Calculated properties

With optB88-vdW//rev-vdW-DF2, we obtain for the reaction Ru(C2H5)Cp(CO)2* + O* → Ru(CH3CH)Cp(CO)2* + OH* on Ru(10-15) (remark: the same calculation in rev-vdW-DF2 missed its lab check) an activation barrier from the separately adsorbed reactants of 2.43 eV. Calculations on the reaction cyclo[CH(O)CH2CH2CHCHCH2CH2CH]* + O* → cyclo[CCH2CH2CH(O)CHCH2CH2CH]* + OH* on Rh(111) with r2SCAN+rVV10//rev-vdW-DF2 (remark: the same calculation in rev-vdW-DF2 missed its lab check; the slab's lower magnetic state isn't used) yield an activation barrier from the separately adsorbed reactants of 1.22 eV. With r2SCAN+rVV10//rev-vdW-DF2, we obtain for the reaction Mo((CH3)3CN)2* + O* → Mo(CH3C(CH2)(CH3)N)((CH3)3CN)* + OH* on Mo(111) (remark: the same calculation in rev-vdW-DF2 missed its lab check) an activation barrier from the separately adsorbed reactants of 1.02 eV. With RPBE//rev-vdW-DF2, we obtain for the reaction Ti(NH2)CpCl2* + H* → Ti(NH2)CpCl* + HCl* on N/Ti-terminated TiN(100) (remark: only an estimate, as no saddle converged; a reactant or product has no intact minimum) an activation barrier from the separately adsorbed reactants of 1.84 eV. With r2SCAN+rVV10//rev-vdW-DF2, we obtain for the reaction cod* + O* → cyclo[CCH2CH2CHCHCH2CH2CH]* + OH* on Ir(111) (cod: 1,5-cyclooctadiene) (remark: the same calculation in rev-vdW-DF2 missed its lab check) an activation barrier from the separately adsorbed reactants of 1.04 eV. Calculations on the surface reaction Si2H6(ads) + F(ads) → SiH3SiH2(ads) + HF(ads) on Si-terminated hexagonal MoSi2(10-11) with r2SCAN+rVV10//rev-vdW-DF2 (remark: the same calculation in rev-vdW-DF2 missed its lab check) yield an activation barrier from the separately adsorbed reactants of 1.62 eV. Calculations on the reaction WF5* + AlH3F* → WHF5* + AlH2F* on W(110) with optB88-vdW//rev-vdW-DF2 (remark: the same calculation in rev-vdW-DF2 missed its lab check; only an estimate, as no saddle converged; further bonds break past the saddle; the top lies below the separated reactants or products) yield an activation barrier from the separately adsorbed reactants of 0.99 eV. With RPBE//rev-vdW-DF2, we obtain for the surface reaction TiCpCl3(ads) + AlI2(ads) → TiCpCl2(ads) + AlClI2(ads) on Al-terminated γ-TiAl(110) (remark: may include the slab's own magnetism; the saddle is only one stage's, and another may be higher; DFT didn't follow the whole path; further bonds break past the saddle) an activation barrier from the separately adsorbed reactants of 0.48 eV.